oxygen on a monolayer of Be on Co on Be(0001) by PET-MAD (a learned potential) -> adsorption energy of oxygen at a coverage of 1/4 ML -4.97 eV, E_ads(O) from 1/4 to 1/2 ML -4.91 eV, E_ads(O) from 1/2 to 1 ML -2.16 eV, O–surface stretching frequency at 1/4 ML 519 cm-1
Σ3(112) grain boundary in Rh with a vacancy at the compressed site (4-fold supercell) by PET-MAD (a learned potential) -> grain boundary segregation energy per defect -0.0598 eV, grain boundary energy 1.28 J/m^2, grain-boundary free volume 0.332 angstrom
S for Si in plane 1 (site 1, with 2 Ge and 2 Si as neighbours) at a contact of amorphous Ti0.50(Si,Ge)0.50 on Si0.5Ge0.5, sample 11 by a tunnelling model on r²SCAN (VASP, relaxed) -> base-10 logarithm of the contact resistivity in Ω·cm² -8.94
Σ11(113) Rh GB with C inserted interstitially at position 1 by LDA (SIESTA, unrelaxed, minimal basis) -> specific grain boundary resistance 0.3129 fΩ m²
vacancy-containing (10-15) GB in Ru (tight site vacant) by PET-MAD (a learned potential) -> grain boundary segregation energy per defect -1.10 eV, grain boundary energy 2.20 J/m^2, grain-boundary free volume 0.318 angstrom
Zn diffusing via the O-Si⁴⁺-O path in amorphous SiO2 at a strain of +4.0% (model A, site 80, Si-O-Si bond angles of 138° and 171°) by r²SCAN (CP2K, on a learned potential's structure) -> energy of formation relative to the atom in the silicon crystal 1.64 eV, energy change ΔE of the diffusion jump 0.308 eV
Σ27(115) grain boundary in Cu (second configuration) by PET-MAD (a learned potential, grain ang: 20, relaxed ang: 14) -> grain-boundary free volume 0.310 angstrom
interfacial As diffusion step along O-Si⁴⁺-O in thick Si(001)/SiO2 (model F, site 25, θ(Si-O-Si) = 159° and 122°, strain +4.0%) by PET-MAD (a learned potential) -> energy of formation relative to the atom in the silicon crystal 3.63 eV, energy change ΔE of the diffusion jump 0.278 eV
O hopping along O-Si⁴⁺-O in amorphous SiO2, model A (around 1: Si-O-Si 119° and 138°) by r²SCAN (VASP, relaxed, test path: True) -> energy change ΔE of the diffusion jump 0.205 eV, migration energy 1.97 eV
O2 on a monolayer of Zn on Os(0001) at -4.9% strain, bare by the mean of r²SCAN and BEEF-vdW -> ΔE‡(O2 dissociation) 0.097 eV, O2 dissociative chemisorption energy -3.32 eV, surface work function (WF) before interaction with the incident O2 4.72 eV
Rh Σ13(510) GB + Si_i (site 3) + B_Rh (tight site) by PET-MAD (a learned potential) -> grain boundary segregation energy per defect -1.36 eV, grain-boundary free volume 0.671 angstrom
Σ5(210) cobalt grain boundary with sulfur occupying interstitial position 1 by PET-OMATPES (a learned potential) -> grain boundary segregation energy per defect -2.13 eV, grain boundary energy -0.974 J/m^2, grain-boundary free volume 0.799 angstrom